First-principles data

1. Cu5 Si1 (P-62m): HISS V/N 11.9 Å^3/atom